DFT results

According to DFT-HSE06, the (101) Sr2BiF2 surface in I4/mmm, no. 139 (11.6 Å film) has a computed bandgap energy of 0.00 eV.

At the DFT-PBEsol level, HgGeS in Pmn2_1, no. 31 shows a computed bandgap energy of 0.00 eV.

At the GW (G0W0 from r2SCAN) level, the (110) surface of Ag2PdO2 in C2/m (8.5 Å film) shows a computed bandgap energy of 0.84 eV.

At the HSE06+D3 level, a nanosheet of MgSn4ZnO6 in Cm, no. 8 (2 layers) shows a computed bandgap energy of 2.06 eV.

According to DFT-r2SCAN, the (100) surface of CdHg2ZnS4 in I-42m (8.6 Å film) has a computed bandgap energy of 1.21 eV.

According to HISS+SOC, the (010) RbC surface in Pnma, no. 62 (4.7 Å film) has a computed bandgap energy of 3.58 eV.

At the evGW0@r2SCAN level, ZnInPSe in R3m, no. 160 shows a computed bandgap energy of 1.93 eV.

At the DFT-HSE06 level, Sc2PdZn6 in C2/m, no. 12 shows a computed bandgap energy of 0.00 eV.

According to r2SCAN+D3(BJ)-ATM, the (110) Rb2TaF2Br4 surface in C2/m, no. 12 (17.8 Å film) has a computed bandgap energy of 0.00 eV.

According to DFT-HSE06, Sc4RuCo in I422, no. 97 has a computed bandgap energy of 0.00 eV.

According to HSE03, the (10-10) Ti4Ru surface in R-3m, no. 166 (7.7 Å film) has a computed bandgap energy of 0.00 eV.

At the PBEsol+D3(BJ)-ATM level, a (100) thin film of Zr2AlSi2 (about 8 Å thick (on the ordered crystal's own axes), with Sn for the outermost Al) shows a computed bandgap energy of 0.00 eV.

At the DFT-HSE06 level, Cu4AgPd2In3Sn2 in Cm, no. 8 shows a computed bandgap energy of 0.00 eV.

According to HSE03, Mo3Si4Ge2 in C2 has a computed bandgap energy of 0.31 eV.

According to HISS, the (001) Pt5Ni7 surface in C2/m, no. 12 (5.5 Å film) has a computed bandgap energy of 0.00 eV.

At the HISS level, the (10-10) PtNi2Al3 surface in P-3m1, no. 164 (7.2 Å film) shows a computed bandgap energy of 0.00 eV.

According to r2SCAN0, Cs4Pb4I7Cl5 in Pm, no. 6 has a computed bandgap energy of 4.20 eV.

According to DFT-r2SCAN, Ca8ZnCd3Si4 in Pm-3m, no. 221 has a computed bandgap energy of 0.00 eV.

According to DFT-r2SCAN, Mg2PbSe2Te in Cmc2_1, no. 36 has a computed bandgap energy of 2.05 eV.

According to HSE12s, the (100) YCo2AlC surface in Cmcm, no. 63 (5.7 Å film) has a computed bandgap energy of 0.00 eV.

At the LAK level, BAl4PSb2As2 in Pm, no. 6 shows a computed bandgap energy of 0.24 eV.

At the DFT-PBEsol level, a (110) thin film of MgRuGa (about 14 Å thick, with Al for the outermost Ga) shows a computed bandgap energy of 0.00 eV.

According to DFT-PBEsol, Rh7Pt2 in P-31m has a computed bandgap energy of 0.00 eV.

At the DFT-HSE06 level, the (110) YAl surface in Pm-3m, no. 221 (10.1 Å film) shows a computed bandgap energy of 0.00 eV.

According to OFR2, Zr4GaC in P4/mcc, no. 124 has a computed bandgap energy of 0.00 eV.

At the LC-ωPBE level, NaCdP in F-43m, no. 216 shows a computed bandgap energy of 5.43 eV.

At the DFT-PBEsol level, the (110) Rb2AgNiF6 surface in Fm-3m, no. 225 (5.9 Å film) shows a computed bandgap energy of 0.66 eV.

At the AM05 level, Zr4CoNiPt2 in Pm, no. 6 shows a computed bandgap energy of 0.00 eV.

At the PBEsol+DMFT level, VRu2Si in P42/mmc shows a computed bandgap energy of 0.00 eV.

According to HSEsol, the (100) Ga3NP2 surface in I-4m2, no. 119 (5.5 Å film) has a computed bandgap energy of 0.95 eV.

According to HSEsol, VCr7 in Cmmm, no. 65 has a computed bandgap energy of 0.00 eV.

According to HSE12s, the (001) TaIrSi surface in Pnma, no. 62 (3.6 Å film) has a computed bandgap energy of 0.00 eV.